DFT results

Q: What does HSE06 give for RbBiTeSe [R3m]?
A: The computed least direct gap is 1.98 eV, the computed band gap with spin-orbit coupling is 1.03 eV and the computed least direct gap with spin-orbit coupling is 1.13 eV.

Task: estimate the r²SCAN+U result for MgVP2O7 [P-1, no. 2].
Answer: nearest neighbours (P–O) 1.52 Å, nearest neighbours (Mg–O) 2.06 Å and nearest neighbours (V–O) 2.10 Å